First-principles data

| compound | case | method | remark | result |
|---|---|---|---|---|
| pair of neutral Na and V atoms in vacuum | most stable electronic state found, E = 0 for the dissociated atoms | scalar-relativistic CCSD(T) | not checked against measurements | interaction energy (0.15 Å apart) 8956.1 eV; interaction energy (0.2 Å apart) 5117.3 eV; interaction energy (0.25 Å apart) 3200.0 eV; interaction energy (0.3 Å apart) 2158.9 eV; interaction energy (0.35 Å apart) 1533.9 eV; interaction energy (0.4 Å apart) 1080.3 eV |
| pair of neutral Mn and Os atoms in vacuum | most stable electronic state found, E = 0 for the dissociated atoms | scalar-relativistic r²SCAN | not checked against measurements | interaction energy (0.7 Å apart) 697.7 eV; interaction energy (0.8 Å apart) 389.3 eV; interaction energy (0.9 Å apart) 223.5 eV |
| pair of neutral Co and Ge atoms in vacuum | most stable electronic state found, E = 0 for the dissociated atoms | scalar-relativistic CCSD(T) | not checked against measurements | interaction energy (0.25 Å apart) 9014.2 eV; interaction energy (0.8 Å apart) 263.8 eV; interaction energy (0.9 Å apart) 159.0 eV; interaction energy (1.1 Å apart) 57.84 eV; interaction energy (1.2 Å apart) 34.90 eV; interaction energy (1.3 Å apart) 20.90 eV |
| an isolated pair of neutral V and Fe atoms | lowest electronic state found, relative to the separate atoms | scalar-relativistic LDA | not checked against measurements | interaction energy (0.5 Å apart) 1053.1 eV; interaction energy (0.6 Å apart) 524.4 eV; interaction energy (0.7 Å apart) 273.5 eV; interaction energy (0.8 Å apart) 149.2 eV; interaction energy (0.9 Å apart) 82.91 eV; interaction energy (1 Å apart) 44.74 eV |
| an isolated pair of neutral Mo and Re atoms | lowest electronic state found, relative to the separate atoms | scalar-relativistic LDA | not checked against measurements; lacks spin-orbit coupling, which matters here | interaction energy (1.8 Å apart) -4.841 eV; interaction energy (2 Å apart) -5.676 eV |
| pair of neutral Ti and Ga atoms in vacuum | most stable electronic state found, E = 0 for the dissociated atoms | scalar-relativistic Hartree-Fock | not checked against measurements | interaction energy (0.25 Å apart) 7478.2 eV; interaction energy (0.3 Å apart) 4838.9 eV; interaction energy (0.35 Å apart) 3311.8 eV; interaction energy (0.4 Å apart) 2369.7 eV; interaction energy (0.45 Å apart) 1677.7 eV; interaction energy (0.5 Å apart) 1185.1 eV |
| pair of neutral Y and Ir atoms in vacuum | most stable electronic state found, E = 0 for the dissociated atoms | scalar-relativistic PBE0 | not checked against measurements | interaction energy (0.8 Å apart) 631.6 eV; interaction energy (0.9 Å apart) 378.4 eV; interaction energy (1 Å apart) 227.9 eV |
| pair of neutral Cl and Tc atoms in vacuum | most stable electronic state found, E = 0 for the dissociated atoms | scalar-relativistic CCSD(T) | not checked against measurements; less sure, as one determinant describes the pair poorly | interaction energy (2 Å apart) -2.638 eV |